Calculated properties

According to r2SCAN on HSE06 geometries, the complex formed by substitutional N on the O site and substitutional N on the O site in cubic Y<sub>2</sub>O<sub>3</sub> (charge +2, spin 1, about C2 symmetry) (remark: such values missed their lab check; not corrected for spin contamination; values under 150 MHz may be the supercell's) has an axial ZFS D<sub>SS</sub> from the spin-spin interaction alone of 21288 MHz and an absolute value of the rhombic ZFS parameter E (spin-spin part) of 88 MHz.
According to PBEsol on HSE06 geometries, N on O's site next to Zn on In's site in bixbyite In2O3 (Ia-3) (charge +2, spin 1, on the In site with 6 O at a mean 2.19 Å, about C1 symmetry) (remark: such values missed their lab check; not corrected for spin contamination) has an axial ZFS D<sub>SS</sub> from the spin-spin interaction alone of 27847 MHz and an absolute value of the rhombic ZFS parameter E (spin-spin part) of 288 MHz.